Calculated properties

the thermal Ir ALD recipe on Ir(100) with Ir(HFAC)(CO)2 dosed first and N2H4 second (doses: 10 Pa for 2 s then 100 Pa for 10 s, with 5 s purges, hfac: hexafluoroacetylacetonate) was studied in a mean-field microkinetic model on RPBE//rev-vdW-DF2 (worse than guessing on published processes) (remark: this model missed its lab check; the model has no sink for the precursor's carbon, so any that stays limits growth; no growth of Ir, with solid C favoured; that may be false, as this functional puts deposition too far uphill; the cycles swing, perhaps falsely, and their mean is taken), where its net growth per cycle (GPC) of Ir at 300 °C equals 0.097 atoms/nm².